Within PET-OMat-S (machine-learned potential), Mg2Cd4S3Te3 in P3m1 is found to have a shear modulus (Hill average) of 14.30 GPa, a Young's modulus (Hill average) of 38.47 GPa, an elastic constant C11 of 62.37 GPa, an elastic constant C12 of 34.43 GPa, an elastic constant C13 of 27.23 GPa and an elastic constant C33 of 71.10 GPa. Within LDA, Zn₂PBr in R3m is found to have a shear modulus (Hill average) of 17.15 GPa, a Young's modulus (Hill average) of 45.79 GPa, an elastic constant C11 of 107.0 GPa, an elastic constant C12 of 52.55 GPa, an elastic constant C13 of 17.01 GPa and an elastic constant C33 of 61.18 GPa.